Calculated properties

Crystal & Symmetry & Case & Functional & γ$_{surf}$ [J/m²] \\
\hline
TiCoGa$_4$Al & #123 & (100) surface, no spin & r²SCAN+rVV10 & 1.48 \\
Ti$_9$Pt$_7$N$_2$ & #221 & (111) surface & DFT (r2SCAN) & 2.12 \\
CsGa$_3$Zr$_3$Te$_3$ & #71 & (001) surface, another cut & r²SCAN+rVV10 & 0.54 \\
LaTi$_3$NbN$_5$ & #59 & (001) surface & DFT (PBEsol) & 1.07 \\
La6Rh5 & Pnnm & (103) surface & DFT (r2SCAN) & 0.96 \\
Cr$_5$B$_6$ & #65 & (131) surface & DFT (r2SCAN) & 2.52 \\
ZnBeSi$_2$N$_4$ & #82 & (110) surface & DFT (r2SCAN) & 2.43 \\
GaSeBr & P3m1 & (0001) surface & r²SCAN+D4 & 0.13 \\
Ni$_{16}$Ge$_{14}$BAs & #6 & (001) surface, no spin & DFT (r2SCAN) & 1.34 \\
HfZn & R-3m & (10-14) surface & DFT (r2SCAN) & 1.89 \\
Ti$_{11}$Ta$_7$Sn$_9$C$_{12}$ & #8 & (001) surface & DFT (r2SCAN) & 0.49 \\
CsYCu2OI4 & Pmma & (001) surface & DFT (PBEsol) & 0.01 \\
Cu$_7$Se$_4$ & #141 & (110) surface & DFT (r2SCAN) & 0.37 \\
V$_2$Ru$_3$Ir$_3$ & #187 & (10-10) surface & DFT (r2SCAN) & 2.76 \\
TlLaO$_3$ & #185 & (11-20) surface & DFT (r2SCAN) & 0.67 \\
Gd$_2$GaHf$_3$N$_3$ & #12 & (10-1) surface & DFT (r2SCAN) & 1.99 \\